Calculated properties

PW91 gives the (100) surface of SrZrO3 (Pnma) (11.6 Å film) an ionization potential of 5.59 eV.
DFT-PBEsol predicts that a (100) slab of LaGaO₃ (ca. 8 Å thick, outermost oxygen exchanged for selenium) has an average nearest-neighbour interatomic distance of 2.094 Å, an out-of-plane distance between the outermost atoms of 9.211 Å and a distance from a substituent to the closest unsubstituted atom of the slab of 2.361 Å.
DFT-PBE gives beta-PbF₂ (111) (6.9 Å thick film) a surface energy σ of 0.17 J/m^2.
PBE+D3(BJ) gives a (110) slab of InAs (ca. 9 Å thick, outermost arsenic exchanged for nitrogen) an electron affinity of 4.63 eV.
In experiments on undoped TiO2 (rutile, P42/mnm), the band gap is 3.05 eV (298 K). DFT (r2SCAN) gives a neutral H interstitial in rutile TiO2 (P42/mnm) (24-atom cell) a theoretical width of the largest electronic gap close to EF of 2.526 eV and a theoretical occupied-unoccupied gap of 0.000 eV.
DFT-PBE gives In₄SbP₃ (P4̄3m, #215) an arithmetic mean of the Voigt and Reuss shear moduli of 25.98 GPa, an E_Hill of 66.69 GPa, a highest phonon frequency at q = 0 for the cell used in the calculation of 282.2 cm^-1, an E_mix (ref. InSb and InP, both F4̄3m) of 42.95 meV/atom, a VRH Poisson's ratio of 0.283 and an empirical Vickers hardness estimate of 3.923 GPa.
PET-OMat-S (machine-learned potential) gives Bi incorporated on the Mg sublattice (Bi_Mg) in MgAl₂HfO₆ (Imm2, #44) (on 1 of 4 sublattice sites) an energy of substitution of 5.01 eV.
r2SCAN+rVV10 gives CoAuSi₂ (100) (Pmn2₁, #31) (5.2 Å thick film) an E_vac − EF of 4.73 eV.
DFT (LDA) gives Bi incorporated on the Pt sublattice (Bi_Pt) in a sheet of PtSe₂ (x_Bi = 14.3%) (remark: doubtful) an electronic DOS in a window of about ±0.4 eV centered on the Fermi energy of 0.145 states/eV per atom.
DFT-PBEsol predicts that the (100) surface of YSc3In2N6 (C2/m) (9.8 Å film) has an E_vac − EF of 4.18 eV.
DFT-PBE predicts that a neutral Ti monovacancy (V_Ti) (site 1 of 2) in TiIrO₄ (Pmmm, #47) (24 atoms/cell) has an average displacement of first-nearest-neighbor atoms away from the defect site of 0.177 Å and a maximum host-atom displacement of 0.249 Å.
DFT-PBEsol predicts that a neutral O monovacancy (V_O) (site 1 of 2) in trirutile MgSb₂O₆ (36-atom host supercell, chemical potentials taken from the elemental phases) has a formation energy of 3.66 eV.
DFT-PBEsol predicts that a neutral Zn antisite on the Se site (Zn_Se) in ZnSe (32-atom supercell, Zn-rich conditions) has a formation energy of 3.29 eV.
DFT-PBEsol gives N incorporated on the O sublattice (N_O) in Li₂MnO₂ (P3̄m1, #164) (x_N = 8.33%) a lattice constant a of 3.159 Å, a c-axis lattice parameter of 5.224 Å, a mean dopant–neighbour distance over the 7 closest atoms of 2.071 Å and a relative variation of the volume per atom of -0.723 %.
MACE-MPA-0 (machine-learned potential) gives Na₂FeZnAs₂ (P4̄m2, #115) (remark: not the ground state) a mean atomic volume of 19.3 Å3/atom.
DFT-PBE predicts that Ni₃PtO₈ (P3̄m1, #164) (remark: doubtful: it includes the strain energy of another functional's geometry) has an E_mix (ref. NiO₂ and PtO₂, both P3̄m1) of 15.98 meV/atom.
Measurements on SrF2 (Fm-3m) find an ionisation energy of 10.96 eV (printed as work function, counted from valence band top). DFT-PBE predicts that cubic SrF₂ (110) (Fm3̄m, #225) (10.4 Å thick film) has an ionization potential of 6.44 eV.
WC predicts that rocksalt YBi (001) (12.7 Å thick film) (remark: doubtful: it includes the strain energy of another functional's geometry) has a surface energy σ of 0.58 J/m^2.
DFT (r2SCAN) gives ZnCdSeTe (Cm, #8) a mean atomic volume of 28.6 Å3/atom.
PET-OMAD-S (machine-learned potential) gives Si₃C (112̄0) (R3m, #160) (6.6 Å thick film) a surface energy σ of 1.04 J/m^2.
When bulk Sc2O3 (cubic, Ia-3) is measured, the band gap is 6.0 eV. WC gives A-type Sc₂O₃ (0001) (5.6 Å thick film) a theoretical Eg of 3.94 eV.
DFT (LDA) gives MgVPO₆ (Cm, #8) a ρ of 3.334 g/cm³, an average nearest-neighbour interatomic distance of 1.646 Å, a lattice constant a of 9.344 Å, a b-axis lattice constant of 3.475 Å, a c-axis lattice parameter of 6.359 Å and a ∠(a, c) of the conventional cell of 102.6 degrees.
Experiment gives Al2O3 (phase not stated) a mean surface energy of 0.905 J/m² (face). rigid-ion Morse (force field) predicts that θ-Al₂O₃ (001) (C2/m, #12) (5.5 Å thick film) has a surface energy σ of 1.91 J/m^2.
revPBE+D3(BJ) gives As substituting for P in AlGaP2 (P-4m2) (1 in 16) (remark: doubtful: it includes the strain energy of another functional's geometry) an energy of substitution of 0.26 eV.